When Ti2Ge2SeS (P4mm) is calculated with PET-OMAD-S (machine-learned potential), the second-order elastic constant C44 is 63.57 GPa.